Calculated properties

At the r²SCAN+rVV10 level, the reaction Si-C + CH3OH → Si-OCH3 + H-C of one molecule with one Si-C bond in a-SiBCN (8 at.% H, Si$_{28}$B$_{24}$N$_{54}$C$_{8}$H$_{10}$ supercell) (cleavage product of one typical scissile bond (1.9 Å), from attack at Si bearing 2 N and 2 C, leaving-group C attached to 2 B and 2 Si at 95°, 115° and 130° to the original bond) (remark: the glass is a bond-switching model; other bonds change too; the attacked bond doesn't fully break) shows an internuclear distance r between the attacked silicon and the leaving carbon of 2.09 angstrom, a Si–O_mol distance at the attacked Si of 1.98 angstrom, an O(molecule)–H(transferred) distance of 2.68 angstrom and an internuclear distance r from the migrating H to the leaving-group C of 1.14 angstrom.
According to r²SCAN+rVV10, the reaction Si-C + HBr → Si-Br + H-C of one molecule with one Si-C bond in amorphous SiC:H dielectric whose H atomic fraction is 42% (represented by Si$_{40}$C$_{44}$H$_{60}$) (at one 1.9 Å bond picked for a low transition state, with the attacked Si bonded to 4 C, and the leaving C to 4 Si at angles of 84°, 104° and 136° to the bond, with the molecule beside it, before it reacts) (remark: the glass is a bond-switching model; the molecule is no longer intact at the start) has an internuclear distance r between the attacked silicon and the leaving carbon of 2.05 angstrom, a Si–Br_mol distance at the attacked Si of 3.55 angstrom, a Br(molecule)–H(transferred) distance of 2.17 angstrom and an internuclear distance r from the migrating H to the leaving-group C of 1.17 angstrom.